DFT results

## diffusion of H along the (11-23)[1-100] symmetric tilt GB in hcp Ru
DFT-PBEsol results
remark: the same calculation in r2SCAN missed its lab check
energy difference between substitutional H and the most stable state of H there: 1.54 eV
energy difference between interstitial H and the most stable state of H there: 0.00 eV